Simulation summary

Q: What does rev-vdW-DF2//r2SCAN+rVV10 give for a neutral B atom on Ge's site in hydrogen-terminated Ge(111) surface (surface supercell of 1.25 nm²) (remark: r2SCAN+rVV10 missed its lab check)?
A: The segregation energy from the eighth atomic layer to the top atomic layer (negative if favourable) is -0.40 eV, the segregation energy from the eighth atomic layer to the second atomic layer (negative if favourable) is -0.12 eV, the segregation energy from the eighth atomic layer to the third atomic layer (negative if favourable) is -0.06 eV, the segregation energy from the eighth atomic layer to the fourth atomic layer (negative if favourable) is 0.00 eV and the segregation energy from the eighth atomic layer to the top atomic layer, with that site's H gone to the gas as ½ H2 (negative if favourable) is 0.70 eV.